First-principles data

Compound; Case; Theory; Product bond length r(Ga–P) for the newly formed bond [Å]; Product bond length r(C–Ga) for the newly formed bond [Å]
bare GaP(110); "reaction Ga(C2H5)3(g) → Ga(C2H5)2* + C2H5* (dissociative adsorption; Ga(C2H5)2 goes to the P atom and C2H5 to the Ga atom) at two bonded surface atoms (bare Ga and bare P), simulation cell of area 1.25 nm²"; r²SCAN+rVV10; 2.35; 1.99